Calculated properties

r2SCAN predicts that a Si dangling bond (backed by two Si and one Ge, a centre of the Pb family) with N in place of the Si near the interface of SiO2 on biaxially strained Si0.75Ge0.25(001) (in-plane lattice constant of Si) (depth in Si0.75Ge0.25 = 0.9 Å, relative to interface 1) (remark: one site in one model; shallow levels aren't counted) has a stable charge across the gap of Si0.75Ge0.25 of 0.00 e.